First-principles data

When B on Si's site next to Si on Hf's site in HfSiO4 in I41/amd (charge -2, spin 1/2, about Cs symmetry, nucleus: B with 4 O at 1.46 to 1.54 Å, part of the defect, 2.41 Å from the atom with the most spin) is calculated with r2SCAN on HSE06 geometries (remark: in a test radical the isotropic part was over 25% off the all-electron value), the ¹¹B isotropic HFCC is -0.65 MHz and the axial part b of the boron-11 hyperfine tensor (where A∥ = a + 2b) is 0.60 MHz. We ran r2SCAN on HSE06 geometries on a cobalt substitutional on boron (CoB) in cubic BN (charge +1, spin 1/2, about Cs symmetry, nucleus: B with 4 N at 1.55 to 1.56 Å, 2.65 Å from the atom with the most spin, mean of 2 alike) (remark: in a test radical the isotropic part was over 25% off the all-electron value) and found that its ¹¹B isotropic HFCC is 6.21 MHz and its axial part b of the boron-11 hyperfine tensor (where A∥ = a + 2b) is 1.30 MHz. We ran r2SCAN on HSE06 geometries on a magnesium substitutional on silicon complexed with a boron substitutional on carbon (MgSi–BC) in 4H-SiC in P63mc, #186 (4H polytype, charge 0, spin 1/2, on the hexagonal site of Si and the quasi-cubic site of C, about C1 symmetry, nucleus: B with 3 Si at 1.93 Å and 1 Mg at 2.29 Å, part of the defect, 3.6 Å from the atom with the most spin) (remark: this charge is never the stable one; in a test radical the isotropic part was over 25% off the all-electron value) and found that its ¹¹B isotropic HFCC is -0.25 MHz and its axial part b of the boron-11 hyperfine tensor (where A∥ = a + 2b) is 3.01 MHz.